First-principles data

1. Sc3HfZr2 (space group Pmmn, #59): r2SCAN meta-GGA imaginary part of the dielectric constant due to interband transitions at 3 eV 12, imaginary part of the dielectric constant due to interband transitions at 5 eV 5.8
2. Nb2PdSn (space group P21/m, #11): r2SCAN meta-GGA imaginary part of the dielectric constant due to interband transitions at 3 eV 18, imaginary part of the dielectric constant due to interband transitions at 5 eV 12
3. LaSc2Cu2Ga2 (space group R-3m, #166): r2SCAN meta-GGA imaginary part of the dielectric constant due to interband transitions at 3 eV 11, imaginary part of the dielectric constant due to interband transitions at 5 eV 8.6
4. Mg2Ag9Ga (space group P4/mmm, #123): r2SCAN meta-GGA imaginary part of the dielectric constant due to interband transitions at 0.5 eV 83, imaginary part of the dielectric constant due to interband transitions at 0.75 eV 27, imaginary part of the dielectric constant due to interband transitions at 1 eV 13, imaginary part of the dielectric constant due to interband transitions at 1.25 eV 6.6, imaginary part of the dielectric constant due to interband transitions at 1.5 eV 3.9, imaginary part of the dielectric constant due to interband transitions at 2 eV 3.5